Computed values

When an O atom (bonded to 3 In at 2.01 to 2.16 Å) in amorphous In-Ga-Zn-O (In:Ga:Zn = 2:3:1) (defect-free, quenched sample 8) is calculated with r2SCAN meta-GGA (remark: such values missed their lab check; a learned potential made the glass), the ¹⁷O NMR quadrupolar coupling parameter C_Q is 4.44 MHz and the asymmetry η_Q of the quadrupole coupling tensor is 0.88.
We ran HSE06 on r2SCAN geometries on an O atom (bonded to 3 Ga; 2.86 Å from the defect) at an O vacancy holding one H (charge +1; as H on metal; the missing O was bonded to 3 Ga; nearest metals Ga at 1.8 Å, Ga at 1.9 Å, Ga at 2.2 Å, Ga at 3.6 Å and Ga at 3.8 Å) in amorphous In-Ga oxide (In:Ga = 1:5) (remark: such values missed their lab check; a learned potential made the glass) and found that its ¹⁷O NMR quadrupolar coupling parameter C_Q is 6.07 MHz.
When an O atom (bonded to 2 In and 1 Ga at 1.82 to 2.17 Å) in amorphous In-Ga-O with In:Ga = 1:2 (defect-free, quenched sample 6) is calculated with HSE06 on r2SCAN geometries (remark: such values missed their lab check; a learned potential made the glass; the sign means little, as η is near 1), the ¹⁷O NMR quadrupolar coupling parameter C_Q is 5.12 MHz.
When an O atom (bonded to 1 In and 2 Ga at 1.83 to 2.21 Å) in amorphous In-Ga-Zn oxide (In:Ga:Zn = 1:4:1) (defect-free, quenched sample 4) is calculated with HSE06 on r2SCAN geometries (remark: such values missed their lab check; a learned potential made the glass), the ¹⁷O NMR quadrupolar coupling parameter C_Q is 5.67 MHz.
When an O atom (bonded to 2 Ga and 1 Zn; to 3 Ga and 1 Zn without the defect; 2.59 Å from the defect) at an O vacancy (charge +2; the missing O was bonded to 2 Ga and 1 Zn; nearest metals Ga at 2.1 Å, Zn at 2.1 Å, Ga at 2.5 Å, Zn at 2.8 Å and Ga at 3.1 Å) in amorphous Ga-Zn-O with Ga:Zn = 2:1 is calculated with HSE06 on r2SCAN geometries (remark: such values missed their lab check; a learned potential made the glass; includes a lasting rearrangement of the glass), the ¹⁷O NMR quadrupolar coupling parameter C_Q is 5.79 MHz.
When an O atom (bonded to 4 Zn; 3.32 Å from the defect) at an O vacancy holding one H (charge +1; as H on metal; the missing O was bonded to 4 Zn; nearest metals Zn at 1.9 Å, Zn at 2.0 Å, Zn at 2.1 Å, Zn at 2.7 Å and Zn at 3.4 Å) in amorphous In-Zn oxide (In:Zn = 1:3) is calculated with LAK on r2SCAN geometries (remark: such values missed their lab check; a learned potential made the glass), the ¹⁷O NMR quadrupolar coupling parameter C_Q is -2.25 MHz.
When an O atom (bonded to 1 In and 2 Ga; 2.81 Å from the defect) at an O vacancy with one H 2.6 Å away (charge -1; as H on metal; the missing O was bonded to 1 In, 1 Ga and 1 Zn; the metals nearest to the vacant site are In at 1.5 Å, Ga at 1.6 Å, Ga at 2.6 Å, Ga at 3.5 Å and Ga at 3.6 Å) in amorphous InGaZnO4 is calculated with HSE06 on r2SCAN geometries (remark: such values missed their lab check; a learned potential made the glass; the structure isn't a minimum in HSE06; metals trap two of the electrons, and in HSE06 such forms are almost never as stable as charge +1), the ¹⁷O NMR quadrupolar coupling parameter C_Q is 3.49 MHz.
We ran HSE06 on r2SCAN geometries on an O atom (bonded to 3 In and 1 Ga at 1.96 to 2.28 Å) in amorphous In-Ga-O with In:Ga = 3:1 (defect-free, quenched sample 5) (remark: such values missed their lab check; a learned potential made the glass) and found that its ¹⁷O NMR quadrupolar coupling parameter C_Q is -2.80 MHz.